Simulation summary

Task: estimate the PBEsol ΔSCF on r2SCAN+rVV10 geometries result for a surface O atom (bonded to 3 Hf, and to Si of the adsorbate; 1.0 Å below the adsorbate-free surface's top heavy atom) beside reacted SiBr4 (split into Br3Si (on Hf and O) and Br (on Hf)) on hydroxylated (-111) face of monoclinic-phase HfO<sub>2</sub> bearing 2.3 terminal and 2.3 bridging OH groups per square nanometer (adsorbed at a surface density of 0.76 × 10¹⁴ per cm²) (remark: its lab check passed, but had no case like this; other products may be lower).
Answer: O 1s core ionization energy (relative to the vacuum level of the surface with no adsorbate, calibrated using one experimental peak) 536.19 eV and O 1s CLS relative to the substrate component 0.84 eV